With DFT-r2SCAN, we obtain for scandium titanium nitride (ScTi7N8) (Fm-3m, No. 225) a volumetric mass density of 5.28 g/cm³, an E_hull (compound itself excluded from the hull) of 9 meV/atom, a cohesive energy E_c of 6.66 eV per atom and a total density of states (TDOS) at E_F of 0.41 per eV per atom. Calculations on the (111) antiperovskite Fe3InN surface with DFT-r2SCAN yield a γ_surf of 1.26 J/m². With G0W0@r²SCAN (with r²SCAN's spin-orbit coupling added), we obtain for AgInAl2As2S2 (P-4m2) a calculated E_g^dir (G0W0+SOC) of 1.87 eV and a lowest direct bandgap relative to the fundamental bandgap (one-shot GW with spin-orbit interaction) of 0.00 eV. Calculations on magnesium gallium aluminum telluride (MgGaAlTe4) (I-4, No. 82) with DFT-r2SCAN yield a volume per atom of 32.9 Å³ per atom. With r²SCANh, we obtain for Pb16PdZr3Ti12O48 (P4mm) a ΔH_f of -2.46 eV per atom. Calculations on ordered Mg0.5Zn0.5Te0.25S0.75 (P-4m2, No. 115) with DFT-r2SCAN yield a volume per atom of 23.3 Å³ per atom. Calculations on the (111) ordered Ta0.5Nb0.5 surface (P42/mmc, No. 131) with DFT-r2SCAN yield a γ_surf of 2.63 J/m². With DFT-r2SCAN, we obtain for platinum aluminum silicide (PtAlSi) (F-43m, No. 216) a total magnetic moment per atom of 0.00 μ_B/atom. With DFT-r2SCAN, we obtain for a dilute Cu impurity in osmium boride (Os3B4) (P63/mmc, No. 194) an enthalpy of dissolution per Cu atom of 1.90 eV, a heat of solution of copper at its solubility limit of 1.90 eV, a change in crystal volume on incorporating a single copper impurity of -1.1 Å^3 and an enthalpy of solution at saturation relative to that from the pure element of 0.00 eV. Calculations on Cu2AuPS4 (I-42m) with HSE06+D3 yield a ΔH_f of -0.26 eV per atom. With DFT-HSE06, we obtain for Sr2WO4(O2) (P21/c) a calculated band-gap energy of 4.59 eV. Calculations on Ti6GaC5Sb (P-6m2, No. 187) with DFT-r2SCAN yield a volumetric mass density of 5.45 g/cm³, an E_hull (compound itself excluded from the hull) of 33 meV/atom, a cohesive energy E_c of 6.35 eV per atom and a total density of states (TDOS) at E_F of 0.23 per eV per atom. With DFT-HSE06, we obtain for Li2AgI3 (Cmc21) a calculated smallest valence-to-conduction band separation at the same k-point of 4.18 eV and a volumetric mass density of 4.11 g/cm³. With DFT-r2SCAN, we obtain for W4GeSi5 (Pmma) a total magnetic moment per atom of 0.00 μ_B/atom. With r²SCAN+U, we obtain for FeTi2O6 (P42/mnm) a largest atomic magnetic moment of 3.39 Bohr magnetons, a saturation magnetization of 0.00 T and a lowest energy among non-FM spin configurations, referenced to FM of -6.3 meV per magnetic atom. Calculations on Sn2Te2Se (C2/m, No. 12) with r²SCAN+rVV10 yield a volumetric mass density of 6.23 g/cm³, an E_hull (compound itself excluded from the hull) of 29 meV/atom, a cohesive energy E_c of 3.21 eV per atom and a total density of states (TDOS) at E_F of 0.37 per eV per atom. Calculations on K4Ce3O7(O2) (Cm, No. 8) with DFT-r2SCAN yield a shear modulus μ of 29 GPa and a Young modulus of 75 GPa. Calculations on OsIrAl3 intermetallic (Cmcm, No. 63) with revTPSS yield a volume per atom of 13.6 Å³ per atom. With DFT-r2SCAN, we obtain for B3AsO6 (Pa-3, No. 205) a volumetric mass density of 2.01 g/cm³, an E_hull (compound itself excluded from the hull) of 27 meV/atom and a cohesive energy E_c of 6.05 eV per atom. With DFT-r2SCAN, we obtain for the (112) face of zirconium zinc germanide (ZrZnGe) (Pnma, No. 62) a γ_surf of 1.31 J/m². With r²SCAN+U, we obtain for vanadium(II) phosphate (R-3m, No. 166) a largest atomic magnetic moment of 2.20 Bohr magnetons, a saturation magnetization of 0.00 T and a lowest energy among non-FM spin configurations, referenced to FM of -213 meV per magnetic atom. With r²SCANh, we obtain for CuMg23Cd7GaO32 (P1, No. 1) a calculated band-gap energy of 1.65 eV. With r²SCAN+D4, we obtain for the (11-20) surface of B3C26N3 (R3m) a γ_surf of 4.97 J/m². With DFT-r2SCAN, we obtain for InGa2P3 (Cc) a volume per atom of 21.9 Å³ per atom.